Calculated properties

VFePt2 (#123)
functional: DFT (PBEsol)
remark: doubtful
D(E) averaged from about 0.4 eV below to about 0.4 eV above EF: 0.814 states/eV per atom
spin polarization around the Fermi energy: -74.40 %
highest spin magnetic moment among all atomic sites: 2.359 μ_B

Ti6W3Co2Ni (#65)
functional: DFT (PBEsol)
D(E) averaged from about 0.4 eV below to about 0.4 eV above EF: 0.890 states/eV per atom
VRH shear modulus G: 65.47 GPa
aggregate Young's modulus Y (VRH): 176.5 GPa
frequency of the highest optical mode at Γ in the computed cell: 312.1 1/cm
Ti2WCo–Ti2WNi mixing energy (P4/mmm endmembers as reference): 0.065 meV atom⁻¹
Hill-averaged Poisson ratio: 0.348

AuIn3SnSb (Pmm2), Bi substituting for Sn, 1 in 4
functional: HISS
D(E) averaged from about 0.4 eV below to about 0.4 eV above EF: 0.398 states/eV per atom

Ti4WC4N (R-3m), neutral C vacancy (next to 3 Ti and 3 W), 40-atom cell
functional: r2SCAN meta-GGA
D(E) averaged from about 0.4 eV below to about 0.4 eV above EF: 0.294 states/eV per atom

In2Al3P2Sb3 (#8)
functional: r²SCAN+rVV10
calculated HOMO-LUMO energy gap ΔEHL: 0.179 eV

TaCrMo4C4 (P2/m)
functional: DFT (PBEsol)
bulk modulus B0: 294 GPa

ScAuZnAl (#216), (110) slab, d_slab = 9.1 Å
functional: DFT (PBEsol)
D(E) averaged from about 0.2 eV below to about 0.2 eV above EF: 0.460 states/eV per atom

MgAg3In3, (0001) slab, with a thickness of about 11 Å, orientation given in the ordered crystal's own axes
functional: TM
remark: doubtful
D(E) averaged from about 0.2 eV below to about 0.2 eV above EF: 0.370 states/eV per atom

Pd4Au3Al (#139), neutral Au vacancy defect (next to 4 Au and 8 Pd), 32-atom host supercell
functional: r2SCAN meta-GGA
D(E) averaged from about 0.4 eV below to about 0.4 eV above EF: 0.343 states/eV per atom

PbGe3STe2Se (#8)
functional: DFT-LDA
me*: 0.22 mₑ

PtCuAl (#216), (110) slab, d_slab = 4.1 Å
functional: r²SCAN+SOC
electron work function: 4.65 eV

WC-type ZrSe (P-6m2), neutral H interstitial, 54-atom cell
functional: DFT-LDA
D(E) averaged from about 0.4 eV below to about 0.4 eV above EF: 0.236 states/eV per atom

VIr8 (#139), (100) slab, d_slab = 8.1 Å
functional: HSEsol
calculated energy band gap: 0.00 eV

PtNiO2 (#166), (11-20) slab, d_slab = 4.3 Å
functional: r2SCAN meta-GGA
remark: not the ground state; doubtful: the cell isn't fully relaxed
γ_surf: 1.48 J m-2

HfPtPb, (110) slab, about 11 Å thick, with silicon in place of the outermost lead
functional: r2SCAN meta-GGA
electron work function: 4.10 eV

Na3LiS4 (C222)
functional: MACE-MPA-0 (machine-learned potential)
bulk modulus B0: 28 GPa